DFT results

r2SCAN+rVV10 run on MgCoSb2 (P-3m1, No. 164) finished: calculated density = 6.67 g/cm3, E_hull (compound itself excluded from the hull) = 71 meV atom⁻¹, cohesive energy (E_coh) = 3.30 eV atom⁻¹, density of states at the Fermi level = 0.33 per eV per atom
r2SCAN+rVV10 run on GeV3OS4 (P-1) finished: calculated density = 3.82 g/cm3, E_hull (compound itself excluded from the hull) = 134 meV atom⁻¹, cohesive energy (E_coh) = 5.01 eV atom⁻¹
r2SCAN run on Os2Si (C2/m, No. 12) finished: calculated density = 16.99 g/cm3, E_hull (compound itself excluded from the hull) = 61 meV atom⁻¹, cohesive energy (E_coh) = 7.16 eV atom⁻¹, density of states at the Fermi level = 0.43 per eV per atom
r2SCAN+U run on Mn2SiO6 (C2/m, No. 12) finished: calculated density = 4.73 g/cm3, E_hull (compound itself excluded from the hull) = 73 meV atom⁻¹
r2SCAN run on Ca5MgFe4(CO3)12 (P-1) finished: calculated density = 3.06 g/cm3, E_hull (compound itself excluded from the hull) = 19 meV atom⁻¹, cohesive energy (E_coh) = 5.81 eV atom⁻¹
r2SCAN+rVV10 run on RuPS3 (C2/m, No. 12) finished: calculated density = 4.16 g/cm3, E_hull (compound itself excluded from the hull) = 205 meV atom⁻¹, cohesive energy (E_coh) = 4.23 eV atom⁻¹
r2SCAN+rVV10 run on InSi2Sb (Cc, No. 9) finished: calculated density = 4.42 g/cm3, E_hull (compound itself excluded from the hull) = 40 meV atom⁻¹, cohesive energy (E_coh) = 3.83 eV atom⁻¹
r2SCAN+rVV10 run on NiAgZnBi2 (Cm, No. 8) finished: calculated density = 10.36 g/cm3, E_hull (compound itself excluded from the hull) = 83 meV atom⁻¹, cohesive energy (E_coh) = 2.99 eV atom⁻¹, density of states at the Fermi level = 0.40 per eV per atom
r2SCAN run on Ga2ZrO3 (P4/nmm, No. 129) finished: calculated density = 5.73 g/cm3, E_hull (compound itself excluded from the hull) = 187 meV atom⁻¹, cohesive energy (E_coh) = 5.59 eV atom⁻¹, density of states at the Fermi level = 0.08 per eV per atom
r2SCAN run on CrMnAlC (Pmma, No. 51) finished: calculated density = 5.35 g/cm3, E_hull (compound itself excluded from the hull) = 20 meV atom⁻¹, cohesive energy (E_coh) = 4.63 eV atom⁻¹, density of states at the Fermi level = 0.37 per eV per atom
r2SCAN+rVV10 run on NbVO4F2 (P21/c) finished: calculated density = 3.36 g/cm3, E_hull (compound itself excluded from the hull) = 36 meV atom⁻¹, cohesive energy (E_coh) = 5.98 eV atom⁻¹
r2SCAN run on CuV8O20 (Pmm2, No. 25) finished: calculated density = 3.52 g/cm3, E_hull (compound itself excluded from the hull) = 25 meV atom⁻¹, cohesive energy (E_coh) = 5.76 eV atom⁻¹, density of states at the Fermi level = 0.17 per eV per atom